Calculated properties

- BaGeS3 in P2_1/c, no. 14: r2SCAN meta-GGA computed energy band gap 2.83 eV
- ScSbTe in Pnma, no. 62: r2SCAN+rVV10 magnetization M 0.00 Bohr magnetons per atom
- scandium oxide (Sc2O3) in R-3c, no. 167, temperature: 300: r2SCAN meta-GGA c-axis lattice thermal conductivity at room temperature from the Boltzmann transport equation with r2SCAN 15.71 W m-1 K-1; vs measured: Sc2O3 (Ia-3): thermal conductivity 16.5 W/(m K) (single crystal)
- HfTaSe4 in C2/m, no. 12: r2SCAN meta-GGA magnetization M 0.00 Bohr magnetons per atom
- BaZnOTe in P3m1, no. 156: r2SCAN meta-GGA volume per atom 25.7 Å³/atom
- Hf2ZrPb in Cmcm: r2SCAN meta-GGA heat of formation -0.21 eV per atom
- Nd2Zn2Ga3 in Cmcm, no. 63: GGA-PBEsol electron-phonon-coupling-weighted log-average phonon energy 12.6 meV, London penetration depth λL in the clean limit 80 nm, coherence length ξ of the defect-free superconductor 1244 nm, product λ⟨ω²⟩ of EPC constant and mean square phonon frequency 89 meV²
- Sr4As2O in I4/mmm, no. 139: an optimally tuned hybrid (PBE-based) tuned short-range exact-exchange admixture 30.9 %, spread of the WF selected for tuning 3.49 Å²
- Sn2SeS in P2_1/m, no. 11, temperature: 600, bands: hse06, carriers: holes, doping: 19: r2SCAN's bands fitted to HSE06's (with spin-orbit coupling) band gap used in the calculation (HSE06 with spin-orbit coupling) 0.92 eV
- Sr4MgIn3 in Im-3m, no. 229: r2SCAN meta-GGA shear modulus 22 GPa, modulus of elasticity 52 GPa
- (0001)-oriented HgTl2O surface in R3m, no. 160: r2SCAN meta-GGA surface energy 0.11 J/m2
- Mg3SeS2 in P-3m1, no. 164: r2SCAN+rVV10 heat of formation -1.62 eV per atom
- HgGaON in Pca2_1, no. 29: HSE06 hybrid DFT volume per atom 13.9 Å³/atom
- Mn3Ga2O8 in C2/m, no. 12: r2SCAN+U heat of formation -2.02 eV per atom
- triclinic nickel metavanadate: r2SCAN meta-GGA κ-weighted median phonon MFP (r2SCAN, BTE, 300 K) 33.6 nm, four-phonon contribution to the total scattering rate of heat-carrying phonons at room temperature (BTE, r2SCAN) 5.0 %
- Nd3InC in Pm-3m: r2SCAN meta-GGA shear modulus 50 GPa, modulus of elasticity 119 GPa
- Bi4MgTe7 in P-3m1, no. 164: MPB, on r2SCAN with the gap of HSE06 (remark: the shortest wavelength that was tried) min. wavelength for anomalous dispersion (negative β2) in a waveguide 1138 nm
- (20-25)-oriented Fe7Pt6 surface in R-3m, no. 166: r2SCAN meta-GGA surface energy 1.97 J/m2
- (101)-oriented NiRhSn4 surface in P4/mmm, no. 123, no spin: r2SCAN meta-GGA surface energy 0.70 J/m2
- Mg2Ge2As3P in C2, no. 5: perturbation theory (r2SCAN) ε∞ used in AMSET 9.6
- Cu2Ga2TeSe3 in C2, no. 5: r2SCAN meta-GGA crystal density 5.67 g/cc, ΔE vs. competing phases 14 meV/atom, cohesive energy per atom 3.42 eV per atom
- Na4CuO3 in Cc: r2SCAN+U r2SCAN+U BTE phonon MFP at 50% thermal conductivity accumulation at room temperature 1.6 nm, 4-phonon to total scattering rate ratio τ_4ph⁻¹/τ_tot⁻¹ for heat-carrying modes (phonon BTE, r2SCAN+U, 300 K) 26.0 %, κL/κL,bulk for 50 nm grains at room temperature (r2SCAN+U) 93.9 %
- indium vanadate-III: G0W0 with spin-orbit coupling computed energy band gap 5.37 eV
- InSiO3 in P-31m, no. 162, temperature: 300: HSE06 hybrid DFT BTE-predicted c-direction phonon thermal conductivity κph at room temperature in HSE06 20.09 W m-1 K-1